Compound, Space group, Case, Theory, Remark, Result
corundum (aluminum(III) oxide), -, "substitutional Au impurity at the Al site, N↑ − N↓ equivalent to 1 μB at q = -1 and 0 μB at q = -2", DFT-r2SCAN, such values missed their lab check, "lattice relaxation energy in charge state -1, starting from the relaxed structure of charge state -2 1.38 eV; mean number of phonons emitted (Huang–Rhys factor) on relaxing in charge state -1 from the charge -2 geometry 60; effective vibrational quantum ħΩ at charge -1 along the generalized coordinate Q between charge states -1 and -2 17 meV; lattice relaxation energy in charge state -2, starting from the relaxed structure of charge state -1 1.67 eV; mean number of phonons emitted (Huang–Rhys factor) on relaxing in charge state -2 from the charge -1 geometry 77; effective vibrational quantum ħΩ at charge -2 along the generalized coordinate Q between charge states -1 and -2 17 meV"
gallium mononitride (GaN), -, "substitutional Mn impurity at the Ga site neighboring a substitutional Sn impurity at the Ga site, N↑ − N↓ equivalent to 4 μB at q = +1 and 5 μB at q = 0", DFT-HSE06, such values missed their lab check, "lattice relaxation energy in charge state +1, starting from the relaxed structure of charge state 0 0.65 eV; mean number of phonons emitted (Huang–Rhys factor) on relaxing in charge state +1 from the charge 0 geometry 12; effective vibrational quantum ħΩ at charge +1 along the generalized coordinate Q between charge states +1 and 0 48 meV; lattice relaxation energy in charge state 0, starting from the relaxed structure of charge state +1 0.73 eV; mean number of phonons emitted (Huang–Rhys factor) on relaxing in charge state 0 from the charge +1 geometry 14; effective vibrational quantum ħΩ at charge 0 along the generalized coordinate Q between charge states +1 and 0 48 meV"
C, Fd-3m, "interstitial C next to interstitial H, net spin 1 μB at charge 0 and 0 μB at charge -1", DFT-r2SCAN, such values missed their lab check, "lattice relaxation energy in charge state 0, starting from the relaxed structure of charge state -1 0.06 eV; mean number of phonons emitted (Huang–Rhys factor) on relaxing in charge state 0 from the charge -1 geometry 0.65; effective vibrational quantum ħΩ at charge 0 along the generalized coordinate Q between charge states 0 and -1 93 meV; lattice relaxation energy in charge state -1, starting from the relaxed structure of charge state 0 0.06 eV; mean number of phonons emitted (Huang–Rhys factor) on relaxing in charge state -1 from the charge 0 geometry 0.64; effective vibrational quantum ħΩ at charge -1 along the generalized coordinate Q between charge states 0 and -1 92 meV"
baddeleyite (zirconium(IV) oxide), -, "native O interstitial, N↑ − N↓ equivalent to 1 μB at q = -1 and 0 μB at q = -2", DD-r²SCAN, one charge is never the lowest (negative U); such values missed their lab check, "lattice relaxation energy in charge state -1, starting from the relaxed structure of charge state -2 1.59 eV; mean number of phonons emitted (Huang–Rhys factor) on relaxing in charge state -1 from the charge -2 geometry 46; effective vibrational quantum ħΩ at charge -1 along the generalized coordinate Q between charge states -1 and -2 31 meV; lattice relaxation energy in charge state -2, starting from the relaxed structure of charge state -1 1.91 eV; mean number of phonons emitted (Huang–Rhys factor) on relaxing in charge state -2 from the charge -1 geometry 52; effective vibrational quantum ħΩ at charge -2 along the generalized coordinate Q between charge states -1 and -2 33 meV"
4H-carborundum, P6_3mc, "substitutional P impurity at the C site neighboring H in an interstitial position, at the k site of the C sublattice, magnetization 0 μB (charge state +2) and 1 μB (charge state +1), metastable geometry in charge state +1", HISS, one charge is never the lowest (negative U); it has rearranged away from the named sites; the pair isn't bound at some charges; from an extrapolated curve; such values missed their lab check, "lattice relaxation energy in charge state +1, starting from the relaxed structure of charge state +2 0.48 eV; mean number of phonons emitted (Huang–Rhys factor) on relaxing in charge state +1 from the charge +2 geometry 8.3"
indium gallium zinc oxide (InGaZnO4), P2/m, "substitutional Li impurity at the Zn site neighboring a substitutional Li impurity at the Zn site, cation-ordered cell, M = 1 μB at charge -1, M = 0 μB at charge -2", DFT-r2SCAN, the pair isn't bound at some charges; from an extrapolated curve; such values missed their lab check, "lattice relaxation energy in charge state -1, starting from the relaxed structure of charge state -2 1.00 eV; mean number of phonons emitted (Huang–Rhys factor) on relaxing in charge state -1 from the charge -2 geometry 41"
quartz (silicon(IV) oxide), P3_221, "substitutional Hf impurity at the Si site neighboring Na in an interstitial position, N↑ − N↓ equivalent to 0 μB at q = +1 and 1 μB at q = 0", DD-r²SCAN, one charge is never the lowest (negative U); from an extrapolated curve; such values missed their lab check, "lattice relaxation energy in charge state 0, starting from the relaxed structure of charge state +1 1.83 eV; mean number of phonons emitted (Huang–Rhys factor) on relaxing in charge state 0 from the charge +1 geometry 60"
elemental silicon (Si), -, "Sn on a lattice site neighboring F in an interstitial position, overall spin moment 0 μB when the defect charge is +1, 1 μB when it is 0, metastable arrangement when it is +1", HISS, it has rearranged away from the named sites; one charge is never the lowest (negative U); the pair isn't bound at some charges; such values missed their lab check, "lattice relaxation energy in charge state +1, starting from the relaxed structure of charge state 0 0.16 eV; mean number of phonons emitted (Huang–Rhys factor) on relaxing in charge state +1 from the charge 0 geometry 12; effective vibrational quantum ħΩ at charge +1 along the generalized coordinate Q between charge states +1 and 0 13 meV; effective vibrational quantum ħΩ at charge 0 along the generalized coordinate Q between charge states +1 and 0 12 meV; photoluminescence linewidth at 0 K for recombination of a valence-band hole with the defect in charge state 0 0.11 eV"
anatase TiO2, I41/amd, "Al on Ti's site, net spin 2 μB at charge +1 and 1 μB at charge 0", HISS, the same atoms are lower as another defect; such values missed their lab check, "lattice relaxation energy in charge state +1, starting from the relaxed structure of charge state 0 1.45 eV; mean number of phonons emitted (Huang–Rhys factor) on relaxing in charge state +1 from the charge 0 geometry 32; effective vibrational quantum ħΩ at charge +1 along the generalized coordinate Q between charge states +1 and 0 40 meV; lattice relaxation energy in charge state 0, starting from the relaxed structure of charge state +1 1.62 eV; mean number of phonons emitted (Huang–Rhys factor) on relaxing in charge state 0 from the charge +1 geometry 33; effective vibrational quantum ħΩ at charge 0 along the generalized coordinate Q between charge states +1 and 0 45 meV"
baddeleyite-type hafnium(IV) oxide, -, "substitutional Mg impurity at the Hf site neighboring H in an interstitial position, N↑ − N↓ equivalent to 0 μB at q = +1 and 1 μB at q = 0", DD-r²SCAN, one charge is never the lowest (negative U); from an extrapolated curve; such values missed their lab check, "lattice relaxation energy in charge state +1, starting from the relaxed structure of charge state 0 3.29 eV; lattice relaxation energy in charge state 0, starting from the relaxed structure of charge state +1 4.44 eV"
bixbyite yttrium sesquioxide, -, "substitutional Ca impurity at the Y site, Y sublattice position coordinated by 6 O atoms, mean separation 2.28 Å, total spin magnetization 2 μB (charge state +1), 1 μB (charge state 0)", DFT-HSE06, the same atoms are lower as another defect; from an extrapolated curve; such values missed their lab check, "lattice relaxation energy in charge state +1, starting from the relaxed structure of charge state 0 1.00 eV; mean number of phonons emitted (Huang–Rhys factor) on relaxing in charge state +1 from the charge 0 geometry 28"
zinc monoxide (ZnO), -, "substitutional C impurity at the O site, overall spin moment 1 μB when the defect charge is +3, 0 μB when it is +2, metastable arrangement when it is +3", DD-r²SCAN, one charge is never the lowest (negative U); such values missed their lab check, "lattice relaxation energy in charge state +3, starting from the relaxed structure of charge state +2 1.04 eV; mean number of phonons emitted (Huang–Rhys factor) on relaxing in charge state +3 from the charge +2 geometry 67; effective vibrational quantum ħΩ at charge +3 along the generalized coordinate Q between charge states +3 and +2 13 meV; lattice relaxation energy in charge state +2, starting from the relaxed structure of charge state +3 1.08 eV; mean number of phonons emitted (Huang–Rhys factor) on relaxing in charge state +2 from the charge +3 geometry 58; effective vibrational quantum ħΩ at charge +2 along the generalized coordinate Q between charge states +3 and +2 16 meV"
zinc-blende InP, F-43m, "As on In's site, net spin 0 μB at charge +2 and 1 μB at charge +1", DFT-r2SCAN, such values missed their lab check, "lattice relaxation energy in charge state +2, starting from the relaxed structure of charge state +1 0.23 eV; mean number of phonons emitted (Huang–Rhys factor) on relaxing in charge state +2 from the charge +1 geometry 9.3; effective vibrational quantum ħΩ at charge +2 along the generalized coordinate Q between charge states +2 and +1 24 meV; lattice relaxation energy in charge state +1, starting from the relaxed structure of charge state +2 0.25 eV; mean number of phonons emitted (Huang–Rhys factor) on relaxing in charge state +1 from the charge +2 geometry 10; effective vibrational quantum ħΩ at charge +1 along the generalized coordinate Q between charge states +2 and +1 23 meV"
hexagonal lanthanum sesquioxide, -, "substitutional C impurity at the La site, N↑ − N↓ equivalent to 0 μB at q = +1 and 1 μB at q = 0", DFT-HSE06, one charge is never the lowest (negative U); from an extrapolated curve; such values missed their lab check, "lattice relaxation energy in charge state 0, starting from the relaxed structure of charge state +1 1.09 eV; mean number of phonons emitted (Huang–Rhys factor) on relaxing in charge state 0 from the charge +1 geometry 38"
zincblende boron monophosphide, F-43m, substitutional Zr impurity at the B site, r²SCAN with HSE06 band edges, "unreliable, as a larger cell changes the relaxation energy greatly; this method missed its lab check on levels", "lattice reorganization energy λ (h⁺ capture, initial q = 0) 0.55 eV"
rutile tin(IV) oxide, P4_2/mnm, "Sn vacancy, N↑ − N↓ equivalent to 2 μB at q = -2 and 1 μB at q = -3", DFT-HSE06, one charge is never the lowest (negative U); such values missed their lab check, "lattice relaxation energy in charge state -2, starting from the relaxed structure of charge state -3 1.02 eV; mean number of phonons emitted (Huang–Rhys factor) on relaxing in charge state -2 from the charge -3 geometry 29; effective vibrational quantum ħΩ at charge -2 along the generalized coordinate Q between charge states -2 and -3 29 meV; lattice relaxation energy in charge state -3, starting from the relaxed structure of charge state -2 1.31 eV; mean number of phonons emitted (Huang–Rhys factor) on relaxing in charge state -3 from the charge -2 geometry 36; effective vibrational quantum ħΩ at charge -3 along the generalized coordinate Q between charge states -2 and -3 32 meV"
antiferrodistortive strontium titanium trioxide, -, "substitutional Pt impurity at the Ti site, N↑ − N↓ equivalent to 1 μB at q = +1 and 0 μB at q = 0", HISS, depends on the cell's size; may include a distortion of the host itself; such values missed their lab check, "lattice relaxation energy in charge state +1, starting from the relaxed structure of charge state 0 0.90 eV; mean number of phonons emitted (Huang–Rhys factor) on relaxing in charge state +1 from the charge 0 geometry 15; effective vibrational quantum ħΩ at charge +1 along the generalized coordinate Q between charge states +1 and 0 50 meV; lattice relaxation energy in charge state 0, starting from the relaxed structure of charge state +1 0.92 eV; mean number of phonons emitted (Huang–Rhys factor) on relaxing in charge state 0 from the charge +1 geometry 15; effective vibrational quantum ħΩ at charge 0 along the generalized coordinate Q between charge states +1 and 0 52 meV"
beta-Si3N4, P63/m, "Ti on Si's site next to a vacancy of N, on the N site with 3 Si neighbours at a mean 1.73 Å, net spin 0 μB at charge +3 and 1 μB at charge +2, in a metastable form at charge +2", DFT-r2SCAN, it has rearranged away from the named sites; one charge is never the lowest (negative U); such values missed their lab check, "lattice relaxation energy in charge state +3, starting from the relaxed structure of charge state +2 0.66 eV; mean number of phonons emitted (Huang–Rhys factor) on relaxing in charge state +3 from the charge +2 geometry 13; effective vibrational quantum ħΩ at charge +3 along the generalized coordinate Q between charge states +3 and +2 39 meV; lattice relaxation energy in charge state +2, starting from the relaxed structure of charge state +3 0.64 eV; mean number of phonons emitted (Huang–Rhys factor) on relaxing in charge state +2 from the charge +3 geometry 13; effective vibrational quantum ħΩ at charge +2 along the generalized coordinate Q between charge states +3 and +2 38 meV"
zinc-blende GaAs, F-43m, "C on As's site next to a vacancy of As, net spin 1 μB at charge +1 and 0 μB at charge 0", DFT-HSE06, one charge is never the lowest (negative U); from an extrapolated curve; such values missed their lab check, "lattice relaxation energy in charge state +1, starting from the relaxed structure of charge state 0 0.73 eV"
cubic BAs, F-43m, "Bi on B's site, net spin 1 μB at charge +1 and 0 μB at charge 0", DFT-r2SCAN, such values missed their lab check, "lattice relaxation energy in charge state +1, starting from the relaxed structure of charge state 0 0.12 eV; mean number of phonons emitted (Huang–Rhys factor) on relaxing in charge state +1 from the charge 0 geometry 12; effective vibrational quantum ħΩ at charge +1 along the generalized coordinate Q between charge states +1 and 0 10 meV; lattice relaxation energy in charge state 0, starting from the relaxed structure of charge state +1 0.06 eV; mean number of phonons emitted (Huang–Rhys factor) on relaxing in charge state 0 from the charge +1 geometry 8.1; effective vibrational quantum ħΩ at charge 0 along the generalized coordinate Q between charge states +1 and 0 7 meV"
aluminium nitride (AlN), -, "substitutional O impurity at the N site neighboring H in an interstitial position, overall spin moment 0 μB when the defect charge is +2, 1 μB when it is +1, metastable arrangement when it is +2", DFT-HSE06, one charge is never the lowest (negative U); the pair isn't bound at some charges; such values missed their lab check, "lattice relaxation energy in charge state +2, starting from the relaxed structure of charge state +1 3.62 eV"
cubic scandium sesquioxide, Ia-3, "substitutional Al impurity at the Sc site, Sc sublattice position coordinated by 6 O atoms, mean separation 2.12 Å, total spin magnetization 0 μB (charge state 0), 1 μB (charge state -1)", DFT-r2SCAN, one charge would lose its carrier to a band; from an extrapolated curve; such values missed their lab check, "lattice relaxation energy in charge state -1, starting from the relaxed structure of charge state 0 0.97 eV; mean number of phonons emitted (Huang–Rhys factor) on relaxing in charge state -1 from the charge 0 geometry 21"
beta-gallium sesquioxide, -, "substitutional Mg impurity at the Ga site neighboring the Ga vacancy, 4-fold O-coordinated Ga site (mean distance 1.84 Å) and 4-fold O-coordinated Ga site (mean distance 1.84 Å), total magnetic moment 1 μB for q = +1 and 2 μB for q = 0, metastable configuration for q = 0", HISS, the same atoms are lower as another defect; one charge is never the lowest (negative U); the pair isn't bound at some charges; from an extrapolated curve; such values missed their lab check, "lattice relaxation energy in charge state 0, starting from the relaxed structure of charge state +1 4.68 eV"
rutile GeO2, P42/mnm, "N on O's site, net spin 1 μB at charge 0 and 0 μB at charge -1", HISS, such values missed their lab check, "lattice relaxation energy in charge state 0, starting from the relaxed structure of charge state -1 1.29 eV; mean number of phonons emitted (Huang–Rhys factor) on relaxing in charge state 0 from the charge -1 geometry 23; effective vibrational quantum ħΩ at charge 0 along the generalized coordinate Q between charge states 0 and -1 49 meV; lattice relaxation energy in charge state -1, starting from the relaxed structure of charge state 0 1.29 eV; mean number of phonons emitted (Huang–Rhys factor) on relaxing in charge state -1 from the charge 0 geometry 22; effective vibrational quantum ħΩ at charge -1 along the generalized coordinate Q between charge states 0 and -1 52 meV"